DFT results

r²SCAN run on AgCuI2 (I-42d) finished: magnetic moment per atom = 0.00 μ_B/atom
HSE run on GeSiO4 (#82) finished: calculated minimum direct band gap = 6.87 eV
AMSET (on r²SCAN's bands) run on Ag2GeS3 (#36) finished: electron drift mobility in the PV cell = 245.2 cm² V⁻¹ s⁻¹, hole mobility in the cell = 14.9 cm² V⁻¹ s⁻¹
r²SCAN+U run on NiPtF6 (#148) finished: volumetric mass density = 6.38 g/cm^3, ΔE vs. competing phases = -80 meV atom⁻¹ [lab value: density 6.35 g/cm³ (LiSbF6 type, powder)]
r²SCAN run on Na3BeAlSi2O8(101) slab (#18) finished: surface energy per unit area = 1.23 J/m²
r²SCAN run on K2HgSnSe4(100) slab (#121) finished: valence band maximum below the vacuum level = 5.86 eV
r²SCAN run on TiWP2 (#187) finished: volume = 14.8 Å³ per atom
AFQMC on cohesion (with the RPA's size correction) run on Ag2MgSnS4 (#111) finished: atomisation energy per atom calculated with AFQMC = 3.517 eV per atom, relative correlation contribution to the cohesive energy = 42 %